Simulation summary

DFT-r2SCAN run on intermetallic Pt4Ni5, (100) surface slab, approximately 8 Å thick, {110} in cubic notation, with copper replacing the outermost nickel (remark: doubtful) finished: E_vac − E_F = 4.87 eV
HISS run on CrAl4 (I4/m), (101) surface, 12.1 Å film (remark: doubtful) finished: E_vac − E_F = 4.15 eV
HISS run on intermetallic Ga2Al3(10-11) surface (R-3m, no. 166), 7.5 Å thick finished: E_vac − E_F = 4.31 eV
optB86b-vdW run on intermetallic Zr2Rh2Au(100) surface (P4/mbm, no. 127), 3.7 Å thick finished: E_vac − E_F = 4.22 eV
DFT-r2SCAN run on CaY2Cu (P4/mmm), (110) surface, 7.4 Å film finished: E_vac − E_F = 2.96 eV
HISS run on intermetallic Pd3Cu7(100) surface (C2/m, no. 12), 6.4 Å thick (remark: doubtful) finished: E_vac − E_F = 4.27 eV
DFT (LDA) run on intermetallic Ta8Sn(110) surface (I4/mmm, no. 139), 13.9 Å thick finished: E_vac − E_F = 4.65 eV
r2SCAN+SOC run on intermetallic Ti2AgAl3(010) surface (Cmmm, no. 65), 18.6 Å thick finished: E_vac − E_F = 4.22 eV
DFT-PBEsol run on barium platinum arsenide BaPt2As2 (I4/mmm, no. 139), (100) facet, 6.7 Å thick finished: E_vac − E_F = 3.91 eV
DFT-r2SCAN run on tantalum carbosulfide, neutral carbon vacancy in a sheet, 35 atoms/cell finished: E_vac − E_F = 5.53 eV
DFT-PBEsol run on intermetallic V2Mo13(100) surface (P-1, no. 2), 10.2 Å thick finished: E_vac − E_F = 4.06 eV
r2SCAN+SOC run on intermetallic ZrCuAl(11-20) surface (P-6m2, no. 187), 8.4 Å thick finished: E_vac − E_F = 4.27 eV
vdW-DF-C09 run on intermetallic RuCuAl2(110) surface (Fm-3m, no. 225), 10.5 Å thick finished: E_vac − E_F = 4.67 eV
DFT-PBEsol run on strontium nickel copper silicide Sr2NiCu3Si2 (P3m1, no. 156), (11-20) facet, 6.1 Å thick finished: E_vac − E_F = 3.53 eV
DFT-r2SCAN run on intermetallic Ti3AuAl2(010) surface (Cmmm, no. 65), 17.6 Å thick finished: E_vac − E_F = 4.16 eV
DFT-PBEsol run on intermetallic RuPdGa2(110) surface (P4/mmm, no. 123), 6.5 Å thick finished: E_vac − E_F = 4.84 eV
DFT-PBEsol run on scandium hafnium niobium nitride Sc3Hf2NbN6 (C2/m, no. 12), (010) facet, 4.7 Å thick finished: E_vac − E_F = 2.98 eV
DFT (LDA) run on manganese tin sulfide MnSnS4 (P2/m, no. 10), 2D form, layer count 1 finished: E_vac − E_F = 6.50 eV
rVV10 run on titanium tin tantalum sulfide TiSnTaS6 (Cm, no. 8), 2D form, layer count 1 (remark: doubtful) finished: E_vac − E_F = 5.78 eV
optB88-vdW run on Hf5C4N (Immm), (010) surface, 4.6 Å film finished: E_vac − E_F = 3.14 eV
DFT-HSE06 run on intermetallic RuPt(110) surface (P4/nmm, no. 129), 5.7 Å thick finished: E_vac − E_F = 5.16 eV
DFT-r2SCAN run on francium niobium bromide Fr2NbBr6 (Fm-3m, no. 225), (110) facet, 3.8 Å thick finished: E_vac − E_F = 4.09 eV
DFT-HSE06 run on barium yttrium platinum phosphide BaYPt2P2 (P-3m1, no. 164), (11-20) facet, 10.3 Å thick finished: E_vac − E_F = 3.59 eV
DFT-PBEsol run on manganese boride Mn3B2 (P4/mbm, no. 127), (101) facet, 7.7 Å thick finished: E_vac − E_F = 4.32 eV